DFT results

DFT-r2SCAN gives KRbLaYTe₄ (P2/m, monoclinic) a volume of 38.7 Å³/atom.